Computed values

crystal	system	theory	remark	TS energy referenced to the separated reactants, neutral site and gas-phase H₂O [eV]
intact Si–O bond near the interface between Si₄O₅N₂ and Si(001)	1.4 Å into the amorphous Si4O5N2 from interface 1, total charge 0, reaction: among the atoms of Si-O + H2O, a step that breaks O-H and forms Si-O and O-H	r²SCAN	one path at one site in one model; a more direct path may be much lower; not checked against measurements	1.58
regular Hf-O bond near the interface of HfO₂ on Si(001)	1.7 Å into the amorphous HfO2 from interface 1, the upper (001) face of Si against HfO2, total charge 0, reaction: among the atoms of Hf-O + H2O, a step that breaks Si-O, Hf-O and O-H and forms Si-O, Si-O and O-H	RPBE	one path at one site in one model; a more direct path may be much lower; more than one step, with one saddle converged; not checked against measurements	2.47
intact Si-O bond near the interface of nitrided SiO₂ on Si(001)	0.9 Å into the amorphous SiO2 from interface 1, total charge 0, reaction: among the atoms of Si-O + H2O, a step that breaks O-H and forms Si-O and O-H	r²SCAN+rVV10	one path at one site in one model; a more direct path may be much lower; a higher saddle may be missing; not checked against measurements	1.65